Computed values

Task: estimate the DFT (r2SCAN) result for B_Si–N_O in Si2N2O (Cmc21) (charge +2, C1 symmetry, atom: the defect's B, with 3 N as neighbours) (remark: the ground state's spin is unsure).
Answer: largest wavenumber from the one-atom partial Hessian (rest of the lattice frozen) 1206 cm⁻¹, single-atom vibrational frequency along the axis of intermediate stiffness with all other atoms frozen 913 cm⁻¹ and lowest principal Einstein frequency of the atom with the rest of the lattice held fixed 595 cm⁻¹

Task: estimate the DFT (r2SCAN) result for S_N–F_i in wurtzite GaN (charge 0, Cs symmetry, atom: the defect's F, with 3 Ga, 5 N and 1 S as neighbours).
Answer: largest wavenumber from the one-atom partial Hessian (rest of the lattice frozen) 465 cm⁻¹, single-atom vibrational frequency along the axis of intermediate stiffness with all other atoms frozen 455 cm⁻¹ and lowest principal Einstein frequency of the atom with the rest of the lattice held fixed 397 cm⁻¹

Q: What does DFT (r2SCAN) give for O_C–Sn_C in C (Fd-3m) (charge 0, Cs symmetry, atom: the defect's O, with 2 C and 1 Sn as neighbours)?
A: The largest wavenumber from the one-atom partial Hessian (rest of the lattice frozen) is 914 cm⁻¹, the single-atom vibrational frequency along the axis of intermediate stiffness with all other atoms frozen is 898 cm⁻¹ and the lowest principal Einstein frequency of the atom with the rest of the lattice held fixed is 497 cm⁻¹.

Task: estimate the DFT (r2SCAN) result for F_O–Si_Hf in ZrHfO4 (Pc) (polar orthorhombic phase, Hf and Zr in alternate (001) planes, charge -1, at a 4-fold site of O, C1 symmetry, atom: the defect's Si, with 3 O as neighbours).
Answer: largest wavenumber from the one-atom partial Hessian (rest of the lattice frozen) 456 cm⁻¹, single-atom vibrational frequency along the axis of intermediate stiffness with all other atoms frozen 402 cm⁻¹ and lowest principal Einstein frequency of the atom with the rest of the lattice held fixed 359 cm⁻¹

Task: estimate the DFT (r2SCAN) result for In on Cd's site next to interstitial H in zinc-blende CdTe (F-43m) (charge 0, C3v symmetry, atom: the defect's H, with 1 In as neighbours).
Answer: largest wavenumber from the one-atom partial Hessian (rest of the lattice frozen) 1598 cm⁻¹, single-atom vibrational frequency along the axis of intermediate stiffness with all other atoms frozen 560 cm⁻¹ and lowest principal Einstein frequency of the atom with the rest of the lattice held fixed 558 cm⁻¹

Task: estimate the DFT (r2SCAN) result for B on C's site next to B on Si's site in 4H-SiC (P63mc) (4H polytype, charge 0, Cs symmetry, atom: the defect's B nearest to Si, with 3 Si as neighbours).
Answer: largest wavenumber from the one-atom partial Hessian (rest of the lattice frozen) 812 cm⁻¹, single-atom vibrational frequency along the axis of intermediate stiffness with all other atoms frozen 802 cm⁻¹ and lowest principal Einstein frequency of the atom with the rest of the lattice held fixed 406 cm⁻¹

Task: estimate the DFT (r2SCAN) result for N_O–Si_Y in C-type Y2O3 (charge +2, C1 symmetry, atom: the defect's Si, with 3 O and 1 N as neighbours).
Answer: largest wavenumber from the one-atom partial Hessian (rest of the lattice frozen) 609 cm⁻¹, single-atom vibrational frequency along the axis of intermediate stiffness with all other atoms frozen 597 cm⁻¹ and lowest principal Einstein frequency of the atom with the rest of the lattice held fixed 565 cm⁻¹

Task: estimate the DFT (r2SCAN) result for Si_Hf–V_O in ferroelectric orthorhombic HfO2 (charge +1, at a 4-fold site of O, C1 symmetry, atom: the defect's Si, with 6 O as neighbours).
Answer: largest wavenumber from the one-atom partial Hessian (rest of the lattice frozen) 516 cm⁻¹, single-atom vibrational frequency along the axis of intermediate stiffness with all other atoms frozen 445 cm⁻¹ and lowest principal Einstein frequency of the atom with the rest of the lattice held fixed 404 cm⁻¹

Q: What does PBEsol at r2SCAN's lattice give for Be on Al's site in wurtzite AlN (P63mc) (charge 0, C3v symmetry, atom: the defect's Be, with 3 N as neighbours)?
A: The largest wavenumber from the one-atom partial Hessian (rest of the lattice frozen) is 624 cm⁻¹.

Task: estimate the DFT (r2SCAN) result for C on O's site next to C on O's site in monoclinic ZrO2 (P21/c) (charge +1, at a 3-fold site of O, C1 symmetry, atom: one of the defect's two C, with 1 C and 3 Zr as neighbours).
Answer: largest wavenumber from the one-atom partial Hessian (rest of the lattice frozen) 1183 cm⁻¹, single-atom vibrational frequency along the axis of intermediate stiffness with all other atoms frozen 533 cm⁻¹ and lowest principal Einstein frequency of the atom with the rest of the lattice held fixed 374 cm⁻¹

Q: What does DFT (r2SCAN) give for Mg_Al–N_O in α-Al2O3 (charge +1, C1 symmetry, atom: the defect's Mg, with 5 O and 1 N as neighbours)?
A: The largest wavenumber from the one-atom partial Hessian (rest of the lattice frozen) is 574 cm⁻¹, the single-atom vibrational frequency along the axis of intermediate stiffness with all other atoms frozen is 408 cm⁻¹ and the lowest principal Einstein frequency of the atom with the rest of the lattice held fixed is 369 cm⁻¹.

Q: What does DFT (r2SCAN) give for As_Si–S_Si in diamond cubic Si (charge +1, C3v symmetry, atom: the defect's S, with 3 Si as neighbours)?
A: The largest wavenumber from the one-atom partial Hessian (rest of the lattice frozen) is 315 cm⁻¹, the single-atom vibrational frequency along the axis of intermediate stiffness with all other atoms frozen is 311 cm⁻¹, the lowest principal Einstein frequency of the atom with the rest of the lattice held fixed is 153 cm⁻¹ and the Einstein wavenumber ν̃_E in the stiffest direction with the remaining atoms held fixed (supercell of 64 sites, one k-point) is 316 cm⁻¹.

Task: estimate the RPBE at r2SCAN's lattice result for Ga_As–S_As in zinc blende GaAs (charge -1, Cs symmetry, atom: the defect's S, with 4 Ga as neighbours).
Answer: Einstein wavenumber ν̃_E in the stiffest direction with the remaining atoms held fixed (supercell of 64 sites, one k-point) 254 cm⁻¹

Task: estimate the DFT (r2SCAN) result for C_B–V_B in BN (F-43m) (charge 0, Cs symmetry, atom: the defect's C, with 4 N as neighbours).
Answer: largest wavenumber from the one-atom partial Hessian (rest of the lattice frozen) 1020 cm⁻¹, single-atom vibrational frequency along the axis of intermediate stiffness with all other atoms frozen 921 cm⁻¹ and lowest principal Einstein frequency of the atom with the rest of the lattice held fixed 846 cm⁻¹

Q: What does RPBE at r2SCAN's lattice give for Al_Sc–Al_Sc in cubic Sc2O3 (Ia-3) (charge +1, C1 symmetry, atom: the defect's Al with the shorter distance to its nearest O, with 5 O as neighbours)?
A: The largest wavenumber from the one-atom partial Hessian (rest of the lattice frozen) is 384 cm⁻¹.

Task: estimate the DFT (r2SCAN) result for Na_Sn–H_i in tetragonal SnO (charge 0, C1 symmetry, atom: the defect's Na, with 4 O and 1 H as neighbours).
Answer: largest wavenumber from the one-atom partial Hessian (rest of the lattice frozen) 275 cm⁻¹, single-atom vibrational frequency along the axis of intermediate stiffness with all other atoms frozen 196 cm⁻¹ and lowest principal Einstein frequency of the atom with the rest of the lattice held fixed 164 cm⁻¹

Task: estimate the DFT (r2SCAN) result for P_Si–Y_Hf in HfSiO4 (I41/amd) (charge -2, C1 symmetry, atom: the defect's P, with 3 O and 1 Si as neighbours).
Answer: largest wavenumber from the one-atom partial Hessian (rest of the lattice frozen) 741 cm⁻¹, single-atom vibrational frequency along the axis of intermediate stiffness with all other atoms frozen 607 cm⁻¹ and lowest principal Einstein frequency of the atom with the rest of the lattice held fixed 575 cm⁻¹

Task: estimate the DFT (r2SCAN) result for S_Ge–S_Ge in diamond-cubic Ge (at the measured lattice, charge +2, D3d symmetry, atom: one of the defect's two S, with 3 Ge as neighbours).
Answer: largest wavenumber from the one-atom partial Hessian (rest of the lattice frozen) 269 cm⁻¹, single-atom vibrational frequency along the axis of intermediate stiffness with all other atoms frozen 269 cm⁻¹ and lowest principal Einstein frequency of the atom with the rest of the lattice held fixed 193 cm⁻¹

Task: estimate the DFT (r2SCAN) result for F_O–Si_La in A-type La2O3 (charge +2, at a 6-fold site of O, Cs symmetry, atom: the defect's Si, with 4 O as neighbours).
Answer: largest wavenumber from the one-atom partial Hessian (rest of the lattice frozen) 647 cm⁻¹, single-atom vibrational frequency along the axis of intermediate stiffness with all other atoms frozen 644 cm⁻¹ and lowest principal Einstein frequency of the atom with the rest of the lattice held fixed 574 cm⁻¹

Q: What does DFT (r2SCAN) give for B on Be's site next to F on O's site in wurtzite BeO (P63mc) (charge -2, C1 symmetry, atom: the defect's B, with 1 O and 4 Be as neighbours)?
A: The largest wavenumber from the one-atom partial Hessian (rest of the lattice frozen) is 888 cm⁻¹, the single-atom vibrational frequency along the axis of intermediate stiffness with all other atoms frozen is 714 cm⁻¹ and the lowest principal Einstein frequency of the atom with the rest of the lattice held fixed is 526 cm⁻¹.